Computed values

the (100) FO3ScSr2 surface in P4/nmm (film 4.0 angstroms in thickness) was studied in r2SCAN+D3(BJ)-ATM, where its electron affinity equals 1.1 eV.